fluorine (F) (space group Cmce, No. 64), (021) surface
functional: r2SCAN+rVV10
surface energy γ: 0.1 J/m2